Simulation summary

r2SCAN+SOC predicts that a Pb-on-Sn substitution (Pb_Sn) in Zr6IrSn2 [P-62m] (1 in 6) has a ΔE_sub of 0.61 eV.